Task: estimate the GGA-PBEsol result for Na₃BSeS₂ (No. 15) (remark: doubtful).
Answer: hole effective mass (harmonic mean over directions) 1.663 m0

Task: estimate the LDA result for the neutral Hᵢ defect in Si₂GeC (No. 115) (supercell of 32 atoms).
Answer: average DOS within approximately ±0.4 eV of the Fermi level 0.207 states/eV per atom

Q: What does GGA-PBE give for the Bi_Se defect in ordered SnS₁.₅Se₀.₅ (No. 46) (site fraction 1/4)?
A: The calculated HOMO-LUMO energy gap ΔEHL is 0.000 eV.

Task: estimate the LDA result for the Ga_Ge defect in Li₂SrGeS₄ (No. 121) (+0.8% biaxial strain in the (001) plane, 1/4 doping).
Answer: substitution energy 0.79 eV

Q: What does GGA-PBEsol give for a (100)-cut slab of ordered Sn₀.₅Ge₀.₅O₂ (thickness ≈ 10 Å, indexed as {110} in the underlying tetragonal cell, S substituted for the outermost O)?
A: The electron work function is 5.81 eV.

Task: estimate the PBE+D3(BJ) result for a sheet of hexagonal GaTe (P63/mmc) (2 layers).
Answer: mean nearest-neighbor separation 2.562 angstrom, vertical height h between the lowest and highest atoms 13.38 angstrom and average interlayer distance d 8.371 angstrom

Q: What does r²SCAN give for the Bi_Co defect in delafossite PtCoO₂ (site fraction 1/7) (remark: doubtful: it includes the strain energy of another functional's geometry)?
A: The substitution energy is 4.41 eV.

Task: estimate the GGA-PBE result for ordered Cd₀.₅Zn₀.₅Se₀.₅Te₀.₅(112̄0) surface (No. 160) (film 6.3 angstroms in thickness) (remark: doubtful: it includes the strain energy of another functional's geometry).
Answer: specific surface energy 0.14 J m⁻²